Calculated properties

1. Si vacancy near the interface of HfO2/SiO2 on Si0.75Ge0.25(001) strained to Si, 1.7 Å into the Si0.75Ge0.25 from interface 1, the upper (001) face of Si0.75Ge0.25 against SiO2, at a site bonded to 1 Ge + 3 Si: r2SCAN (remark: one site in one model; shallow levels aren't counted; a nearby site is lower; a lower state of another sort isn't counted; includes a wider rearrangement of the stack) sole stable charge state within the Si0.75Ge0.25 band gap -4 e
2. a Si vacancy near the interface of SiO2 on Si0.75Ge0.25(001) strained to Si, 0.6 Å into the Si0.75Ge0.25 from interface 2, at a site bonded to 2 O + 2 Si: HSE06 (remark: one site in one model; shallow levels aren't counted; includes a wider rearrangement of the stack) sole stable charge state within the Si0.75Ge0.25 band gap 0.00 e